According to DFT-r2SCAN, In substituting for Pb (site 6 of 6) in Pb6SSe3Te2 in P3m1 (1 in 18) has a substitutional energy of 0.66 eV.
According to PBEsol+D3(BJ), a Sb dopant on a Se site (SbSe) (site 2 of 6) in ZnCd4MgSe6 in Pm (sublattice concentration 1/12) (remark: doubtful: it includes the strain energy of another functional's geometry) has a substitutional energy of 2.32 eV.
According to PET-MAD-S 1.6 (machine-learned potential), a P dopant on a C site (PC) in WNb4CN4 in P3m1 (sublattice concentration 1/4) has a substitutional energy of 1.04 eV.
At the PBE+D3(BJ) level, a Se dopant on a P site (SeP) in Al4PAs2Sb in P-42m (sublattice concentration 1/8) (remark: doubtful: it includes the strain energy of another functional's geometry) shows a substitutional energy of 0.35 eV.